Simulation summary

PBE gives ordered Nb0.5Ta0.5Ge (Pmm2, no. 25) an electronic density of states near the Fermi level (within about 0.2 eV) of 0.375 states/eV per atom and an average v_F of 6.308 10⁵ m/s.